{"compound": "Ca/Zr co-substituted wurtzite Al₀.₇₅Sc₀.₂₅N with cation-site fractions of 2.08% Ca and 2.08% Zr", "system": "0 GPa, one Al₃₄Sc₁₂ZrCaN₄₈ quasirandom supercell, spatially uniform +P to −P switching through P6_3/mmc", "method": "r2SCAN+rVV10", "volume per cation site at the transition state [Å3]": 21.83, "c/a ratio at the transition state": 1.287, "calculated VBM–CBM gap (at the transition state) [eV]": 2.3}
{"compound": "polar o-HfO₂ with 12.5% of the cations replaced by Al, placed by filling adjacent cation planes normal to its b axis in turn, and 3.12% of the O sites vacant for compensation", "system": "zero stress, Hf₂₈Al₄O₆₂ supercell, homogeneous polarization switching via the tetragonal phase", "method": "r2SCAN+rVV10", "remark": "the tetragonal structure is distorted", "volume per cation site at the transition state [Å3]": 32.91, "calculated VBM–CBM gap (at the transition state) [eV]": 4.2}
{"compound": "hexagonal wurtzite GaN with a cation-site Be fraction of 8.33% and an anion-site O fraction of 8.33%", "system": "zero stress, one Ga₄₄Be₄N₄₄O₄ special quasirandom structure (SQS)", "method": "r2SCAN+rVV10", "volume per cation [Å3]": 22.03, "c-to-a ratio": 1.625, "⟨u⟩": 0.3760}
{"compound": "wurtzite GaN with Li on 2.08% of the cation sites and Ti on 4.17% of the cation sites", "system": "stress-free, one quasi-random Ga45Ti2LiN48 cell", "method": "r2SCAN+rVV10", "volume per cation [Å3]": 22.69, "c-to-a ratio": 1.624, "⟨u⟩": 0.3774}